DFT results

Task: estimate the r²SCAN+U result for FeGe2O4 (Imma) (remark: has imaginary modes; without LO-TO splitting).
Answer: top zone-centre optical mode 630 1/cm

Task: estimate the r2SCAN result for Nb5Ga4 (P63/mcm) (remark: without LO-TO splitting).
Answer: top zone-centre optical mode 303 1/cm

Q: What does r2SCAN give for intermetallic RhGa$_3$ (P4$_2$/mnm) (remark: has imaginary modes; without LO-TO splitting)?
A: The top zone-centre optical mode is 301 1/cm.

Task: estimate the r²SCAN+U result for FO$_5$V$_3$ (Pmn2$_1$) (remark: without LO-TO splitting).
Answer: top zone-centre optical mode 758 1/cm

Task: estimate the r2SCAN result for rubidium thallium palladium oxide (Rb$_2$Tl$_2$PdO$_6$) (C2/m) (remark: without LO-TO splitting).
Answer: top zone-centre optical mode 519 1/cm

Q: What does r2SCAN give for strontium carbide (Sr$_2$C$_3$) (Fdd2) (remark: without LO-TO splitting)?
A: The top zone-centre optical mode is 1699 1/cm.

Task: estimate the r²SCAN+rVV10 result for Ge4TeSe3 (R3m) (remark: without LO-TO splitting).
Answer: top zone-centre optical mode 182 1/cm

Task: estimate the r²SCAN+U result for monoclinic CoLi$_2$O$_8$S$_2$ (remark: without LO-TO splitting).
Answer: top zone-centre optical mode 1247 1/cm

Q: What does r2SCAN give for FSY (R$\bar{3}$m) (remark: without LO-TO splitting)?
A: The top zone-centre optical mode is 444 1/cm.

Task: estimate the r2SCAN result for Ca4Al6WO16 (I-4) (remark: without LO-TO splitting).
Answer: top zone-centre optical mode 969 1/cm

Q: What does PBEsol+U give for Co$_2$O$_7$P$_2$ (P$\bar{1}$) (remark: without LO-TO splitting)?
A: The top zone-centre optical mode is 1108 1/cm.

Q: What does r2SCAN give for V3AsTe3 (P63/m) (remark: without LO-TO splitting)?
A: The top zone-centre optical mode is 284 1/cm.